First-principles data

Calculations on a (11-2)-oriented surface of monoclinic MgCr3O9 (space group Cc) (outermost layer a half-occupied layer of O, subsurface MgO and CrO, from the bulk band edges) with hybrid DFT (HSE06) yield an E_vac − E_CBM of 5.00 eV. Calculations on a (10-10)-oriented surface of rhombohedral YAg3Te3 (space group R-3) (outermost layer a half-occupied layer of YAg3Te3, subsurface YAg3Te3, from the bulk band edges) with r2SCAN+rVV10 yield an E_vac − E_CBM of 3.52 eV. Calculations on a (10-2)-oriented surface of monoclinic Cs2Cr(SO4)2·6H2O (space group P2_1/c) (outermost layer 2 H, subsurface O, from the bulk band edges) with r2SCAN+U yield an E_vac − E_CBM of 0.96 eV. With hybrid DFT (HSE06), we obtain for the (101) surface of Sr4AlTaO8 (space group Cmmm) (ending in Sr4AlTaO8 over Sr4AlTaO8, from the bulk band edges) an E_vac − E_CBM of 0.19 eV. Calculations on a (10-17)-oriented surface of rhombohedral Ca2SeS (space group R-3m) (outermost layer a half-occupied layer of S, subsurface Ca, from the bulk band edges) with hybrid DFT (HSE06) yield an E_vac − E_CBM of 2.51 eV. With DFT (r2SCAN), we obtain for a (10-10)-oriented surface of hexagonal La3CoAlS7 (space group P6_3) (outermost layer a half-occupied layer of Co, subsurface S, from the bulk band edges) an E_vac − E_CBM of 4.63 eV. With DFT (r2SCAN), we obtain for a (110)-oriented surface of tetragonal PZT 50/50 (Pb2ZrTiO6) (space group P4mm) (outermost layer Pb2O2, subsurface ZrTiO4, from the bulk band edges) an E_vac − E_CBM of 2.31 eV. With hybrid DFT (HSE06), we obtain for a (10-10)-oriented surface of hexagonal NaNd3GeS7 (space group P6_3) (outermost layer a half-occupied layer of Na, subsurface S, from the bulk band edges) (remark: 4f levels left out) an E_vac − E_CBM of 1.71 eV.